CaMgC3 (space group Pmn21) was studied in vdW-DF-cx (remark: doubtful: it includes the strain energy of another functional's geometry), where its formation energy from the elements equals 0.08 eV/atom.
BBaFO₃Zn (space group P6̄) was studied in r2SCAN+D3(BJ)-ATM, where its formation energy from the elements equals -2.83 eV/atom.
Within optPBE-vdW, SrSbBiO6 (space group P312) is found to have a formation energy from the elements of -1.81 eV/atom.
Within PBEsol, Al₃As₂Ga₃P₄ (space group P3m1) is found to have a formation energy from the elements of -0.44 eV/atom.
CuSnZr₆ (space group Pm3̄) was studied in r2SCAN, where its formation energy from the elements equals -0.20 eV/atom.
Within GAM, GeReSr (space group P4/nmm) is found to have a formation energy from the elements of 0.23 eV/atom.
C₃Si (space group Pmma) was studied in SevenNet-l3i5 (machine-learned potential) (remark: doubtful: it relaxed to a cell whose proportions differ from the given one's by over 8%), where its formation energy from the elements equals 0.44 eV/atom.
Within SCAN, MoWSe4 (space group P-6m2) (remark: doubtful: it includes the strain energy of another functional's geometry) is found to have a formation energy from the elements of -0.60 eV/atom.
Within LDA, tetragonal zircon bismuth vanadate (space group I4₁/amd) is found to have a formation energy from the elements of -2.25 eV/atom.
Within PBEsol, AlY₂Zn (space group P4/mmm) is found to have a formation energy from the elements of -0.41 eV/atom.
Within r2SCAN, ordered Hf₀.₅Ti₀.₅Zn₂ (space group Pmmm) is found to have a formation energy from the elements of -0.24 eV/atom.
Within r2SCAN+SOC, MgRu2B2 (space group P4/mbm) is found to have a formation energy from the elements of -0.27 eV/atom.
BBaS₃ (space group P1) was studied in r2SCAN, where its formation energy from the elements equals -1.30 eV/atom.
Within r2SCAN, CaCdO₃Zn (space group P2₁/m) is found to have a formation energy from the elements of -1.97 eV/atom.
Within PET-MAD-S 1.6 (machine-learned potential), YCuTe2 (space group P-3m1) is found to have a formation energy from the elements of -0.99 eV/atom.
AlCInZr₂ (space group P4/mmm) was studied in HSE06 (remark: doubtful: it includes the strain energy of another functional's geometry), where its formation energy from the elements equals -0.42 eV/atom.